Computed values

Crystal & Space group & Method & Result \\
\hline
K2CoCr4O14·2H2O & P-1 & hybrid DFT (HSE06) & calculated least direct gap 2.98 eV \\
NbW2MoS8 & Pmm2 & r²SCAN+rVV10 & electrons per atom (filled shells, Nb 4d) 4.1; electrons per atom (filled shells, W 5d) 4.9; electrons per atom (filled shells, Mo 4d) 5.1; band centre from the Fermi level (filled shells, Mo 4d) -3.38 eV; electrons per atom (filled shells, S 3p) 4.3; band centre from the Fermi level (filled shells, S 3p) -3.50 eV \\
AcAmZr2O7 & Imma & DFT (r2SCAN) & sizes of spin moments (with spin-orbit coupling, Am) 5.20 μB; net spin moment (with spin-orbit coupling) 5.85 μB per formula unit \\
TiNi4Rh & P6/mmm & DFT (r2SCAN) & unscreened plasma energy of free electrons 3.70 eV; least unscreened plasma energy over polarisations 3.02 eV; lowest plasmon 11.76 eV; sunlight absorbed by an opaque piece 34 %; daylight through a 10 nm film 12 %; width of hyperbolic range 0.00 eV \\
ScMg4Hf & P4/mmm & DFT (r2SCAN) & shear modulus 36.1 GPa; Young's modulus 88.2 GPa; Poisson ratio 0.22; density 3.98 g/cm³; hydrostatic bulk modulus 52.8 GPa; universal anisotropy index 1.3 \\
V5Ru6Pt & Immm & DFT (r2SCAN) & volume 14 Å³/atom \\
K2SeS5 & P1 & r²SCAN+rVV10 & energy of formation -0.5 eV/atom \\
LaIr2Ge4 & Pnma & DFT (r2SCAN) & mean Bader basin volume (La) 19.5 Å³; mean Bader basin volume (Ir) 21.3 Å³; mean Bader basin volume (Ge) 16.0 Å³ \\
VFeCoNi & Pmmm & DFT (r2SCAN) & field gradient Vzz (V) 0.77 ×10²¹ V/m²; field gradient's asymmetry (V) 0.43; quadrupole coupling size (V) 0.970 MHz; highest NQR line (V) 0.204 MHz; field gradient Vzz (Fe) -0.70 ×10²¹ V/m²; field gradient's asymmetry (Fe) 0.92 \\
C3H9NO3S & P212121 & r²SCAN+rVV10 & field gradient Vzz (N) 2.43 ×10²¹ V/m²; field gradient's asymmetry (N) 0.87; quadrupole coupling size (N) 1.20 MHz; highest NQR line (N) 1.16 MHz; field gradient Vzz (S) 1.13 ×10²¹ V/m²; field gradient's asymmetry (S) 0.69 \\
KPaSb2 & R-3m & r²SCAN+rVV10 & hole mass (in the ab plane) 1.2 m_e; hole mass (along c) 5.8 m_e \\
K3Hg2 & Immm & DFT (r2SCAN) & states at the Fermi level 0.62 per eV per atom \\
C8H8O5 & P-1 & r²SCAN+rVV10 & mean electron mass 5.90 m_e \\
Zr4V2Zn3C3 & C2/c & DFT (r2SCAN) & field gradient Vzz (V) 2.02 ×10²¹ V/m²; field gradient's asymmetry (V) 0.14; quadrupole coupling size (V) 2.54 MHz; highest NQR line (V) 0.544 MHz \\
Li4TlSbO6 & C2/m & DFT (r2SCAN) & energy above hull 20 meV/atom; cohesive energy 4.09 eV/atom; density 6.12 g/cm³; formation energy with spin-orbit coupling -1.743 eV/atom \\
La5Pt2 & C2/c & DFT (r2SCAN) & states at Fermi level with spin-orbit coupling 1.07 per eV per atom; cohesive energy with spin-orbit coupling 5.00 eV/atom \\